compound  symmetry  system  theory  remark  result  experimental value
CdZn5Se6  C222  Fe_Zn center (site 1 of 3), 1 out of 10  HSE06 hybrid DFT  doubtful: it includes the strain energy of another functional's geometry  energy of substitution 0.36 eV  -
monoclinic Rb2KYF6  -  -  HSE06 hybrid DFT  -  theoretical width of the largest electronic gap close to E_F 8.678 eV; theoretical highest occupied to lowest unoccupied eigenvalue gap 8.678 eV  -
Rb2ZrCl4Br2  I4/m  In substituting for Zr, 1 in 4  DFT (PBEsol)  doubtful: the moment doesn't fit the electron count, so bands are partly filled on this k-mesh  net magnetic moment of the simulation cell (spin only) 0.761 μ_B; maximum local spin moment 0.076 μ_B  -
Sr3Rh2Cu  R-3c  neutral V_Sr center, pure-element reservoirs, 24-atom supercell  r2SCAN meta-GGA  -  ΔE_f 2.13 eV  -
K2NaH3Cl6  C2/m  -  PET-OMAD-S (machine-learned potential)  -  V/N 27.6 Å3/atom  -
CaYPd6  P4/mmm  -  DFT (PBEsol)  -  electronic density of states near the Fermi level (within about 0.4 eV) 0.775 states/eV per atom  -
MgPtPdAl (110) surface  F-43m  4.4 Å thick film  HISS  -  theoretical energy gap 0.00 eV  -
YHfCu4  P4/mmm  -  r2SCAN meta-GGA  -  length of lattice vector a 3.348 angstrom; c-axis length 8.606 angstrom; density ρ 8.976 g/cm3; mean nearest-neighbour distance 2.679 angstrom; smallest interatomic separation 2.623 angstrom  -
PtCuZn3 (001) surface  C2/c  4.3 Å thick film  r2SCAN+SOC  doubtful  electronic density of states near the Fermi level (within about 0.2 eV) 0.369 states/eV per atom  -
In2TeSe  Cm  sheet, 4L  r2SCAN+D4  -  electron band mass 0.27 m_e  -
D03 Fe3Ga  Fm-3m  -  DFT-LDA  -  electronic density of states near the Fermi level (within about 0.4 eV) 0.911 states/eV per atom; DOS spin polarization near E_F -35.84 %; maximum local spin moment 2.447 μ_B  ordered moment = 2.18 μB (for Fe, 298 K, site D)
Sc5Cu5O13  P1  -  r2SCAN+D3(BJ)-ATM  -  maximum local spin moment 0.594 μ_B  -